Computed values

| Crystal | Symmetry | Case | Theory | Remark | Result |
|---|---|---|---|---|---|
| rutile SnO₂ | - | Re substitutional on Sn, net spin moment: 2 μB for charge +1, 3 μB for charge 0 | HSE06 | such energies were too low in their lab check | vertical photoionization energy (electron release from charge 0) 1.26 eV; vertical emission energy if radiative (hole capture at charge 0) 1.60 eV |
| hexagonal La2O3 | No. 164 | O(i), net spin 1 μB at charge +1 and 0 μB at charge 0 | r²SCAN | one charge is never the lowest (negative U); one charge would lose its carrier to a band; the host also self-traps holes; such energies were too low in their lab check | vertical photoionization energy (hole release from charge +1) 0.74 eV |